{"compound": "α-cristobalite SiO2(101) surface with 4.9 single silanol groups per nm²", "system": "Si atom (in C4H12NSi; bonded to 2 H and N, and to O of the surface) of the adsorbed product of the step O-H* + SiH2(NEt2)2 → O-SiH2(NEt2)* + HNEt2, coverage 0.61 per nm²", "method": "HSE06 ΔSCF on r2SCAN+rVV10 geometries", "remark": "not checked against measurements; the product may have lower forms", "core-level Si 2p3/2 binding-energy shift (relative to Si bonded to 2 H and 2 N in gaseous SiH2(NEt2)2) [eV]": 1.31}